Simulation summary

Crystal & System & Method & Remark & Result \\
\hline
(Ge, Sn)-codoped t-ZrO2 (P42/nmc) with dopants on 6.25% and 6.25% of cation sites, respectively & fully relaxed, single Zr28Ge2Sn2O64 SQS & HSE06 on r²SCAN+rVV10 geometries & not checked against measurements & calculated energy gap (counting any defect levels) 5.19 eV \\
polar o-HfO2 with 6.25% of the cations replaced by Sn & (001) thin film, 0% epitaxial strain, one Hf30Sn2O64 SQS supercell, lowest unconstrained path found for ferroelectric switching of 32 f.u. & HSE06 on r²SCAN+rVV10 geometries & - & calculated energy gap (at the transition state) 5.54 eV \\
wurtzite AlN in which Ti replaces 8.33% of the cations and C replaces 8.33% of the anions & fully relaxed, single Al44Ti4C4N44 SQS & HSE06 on r²SCAN+rVV10 geometries & this method missed its lab check & calculated energy gap (counting any defect levels) 3.94 eV \\
Ti:Hf0.5Zr0.5O2 in the non-polar Pbcn phase, 12.5% Ti on cation sites & coherent with the (001) plane of the polar phase at 0% biaxial strain, in its own most stable orientation, one SQS supercell (Hf14Zr14Ti4O64) & r²SCAN+rVV10 & not checked against measurements & calculated energy gap (counting any defect levels) 3.64 eV \\
polar orthorhombic (Pca21) HfO2 with Y on 6.25% of the cation sites and compensating vacancies on 1.56% of the O sites & clamped to the polar phase's (001) plane at -3% biaxial strain, in its own lowest orientation, one quasi-random Hf30Y2O63 cell & LDA & not checked against measurements & calculated energy gap (counting any defect levels) 3.38 eV \\
NaCl-type AlN with 8.33% Sr and 8.33% Si substitution on the cation sublattice & fully relaxed, single Al40Sr4Si4N48 SQS & r2SCAN & the same calculation in HSE06 missed its lab check & calculated energy gap (counting any defect levels) 3.63 eV \\
AP-stacked CdI2-type ZnBr2-on-ZrSe2 bilayer in the AbC AcB registry & atomic planes listed from the bottom, A/B/C for anions, layers strained to share one in-plane unit cell & r²SCAN+rVV10 & not checked against measurements & calculated energy gap 0.75 eV \\
Sb-substituted AlN in the layered hexagonal phase, kept flat, with Sb at 4.17% cation-site occupancy & fully relaxed, single Al46Sb2N48 SQS & PBEsol & the same calculation in HSE06 missed its lab check & calculated energy gap (counting any defect levels) 1.63 eV \\
GaN (wurtzite), Sr content 12.5% and Ge content 12.5% of cation sites & unstressed, one Ga36Sr6Ge6N48 SQS, +P to −P along the lowest unconstrained path located, 48 f.u. switched & HSE06 on r²SCAN+rVV10 geometries & - & calculated energy gap (at the transition state) 1.80 eV \\
polar orthorhombic ZrO2 (space group Pca2_1) with 6.25% of the cations replaced by Al and 3.12% by W & unstressed, one Zr29Al2WO64 SQS, +P to −P along the lowest unconstrained path located, 32 f.u. switched & HSE06 on r²SCAN+rVV10 geometries & - & calculated energy gap (at the transition state) 4.15 eV \\
GaN:Li,Ti (12.5 and 25 cat%, respectively), layered hexagonal structure with the layers fixed flat & fully relaxed, single Ga30Ti12Li6N48 SQS & HSE06 on r²SCAN+rVV10 geometries & this method missed its lab check & calculated energy gap (counting any defect levels) 2.28 eV \\
non-polar orthorhombic Hf0.5Zr0.5O2 (space group Pbcn) co-doped with 3.12 cat.% Ge and 3.12 cat.% Ti & fully relaxed, single Hf15Zr15GeTiO64 SQS & HSE06 on r²SCAN+rVV10 geometries & not checked against measurements & calculated energy gap (counting any defect levels) 5.26 eV \\
ZB Al0.67Sc0.33N containing 2.08% zinc and 2.08% silicon (cation basis) & fully relaxed, single Al30Sc16SiZnN48 SQS & HSE06 on r²SCAN+rVV10 geometries & this method missed its lab check & calculated energy gap (counting any defect levels) 3.53 eV \\
TiO2 (anatase, 16 f.u.) with V on 1 of the Ti sites and N on 1 of the O sites & most stable configuration found, stress-free, Pm symmetry & DD-PBE0 on r²SCAN+rVV10 geometries & not checked against measurements & calculated energy gap 3.12 eV \\
Be-substituted ZnO in the layered hexagonal phase, kept flat, with Be at 8.33% cation-site occupancy & film constrained in plane to the (0001) net of the wurtzite phase, equibiaxial strain +3%, alloy modeled by one Zn44Be4O48 SQS & HSE06 on r²SCAN+rVV10 geometries & this method missed its lab check & calculated energy gap (counting any defect levels) 3.04 eV \\
AlN (wurtzite), Sr content 12.5% and Si content 12.5% of cation sites & fully relaxed, single Al36Sr6Si6N48 SQS & HSE06 on r²SCAN+rVV10 geometries & this method missed its lab check & calculated energy gap (counting any defect levels) 3.21 eV \\